Simulation summary

compound; case; theory; remark; peak cross-section of the O K-edge absorption (1st of 2 peaks) [Mb]; peak cross-section of the O K-edge absorption (2nd of 2 peaks) [Mb]
InGaZnO₄ in the amorphous phase; "O atom (neighbours Ga at 1.89 Å (which has 4 O), Ga at 2.05 Å (5 O), In at 2.32 Å (5 O), In at 2.35 Å (5 O); 2.8 Å from the defect) at an O vacancy (charge 0; the missing O was bonded to 3 In and 1 Zn; nearest metals Zn at 1.6 Å, In at 1.6 Å, In at 2.3 Å, In at 2.5 Å and Ga at 3.6 Å), 1 eV broadening, energies calibrated against the measured ZnO peak"; r2SCAN with a full core hole; "not checked against measurements; a learned potential made the glass"; 1.31; 0.68